| Crystal | Space group | System | Theory | Mean density of states in a window of roughly ±0.4 eV centred on E_F [states/eV per atom] |
|---|---|---|---|---|
| trigonal Zn3Co2Sc3 | No. 157 | In replacing Zn, substituted fraction x = 1/9 | vdW-DF-cx | 0.798 |
| Ni12Sn3Bi | P4/mmm | Zn substituting for Ni (site 3 of 5), 8.33% Zn | LDA (VWN) | 0.692 |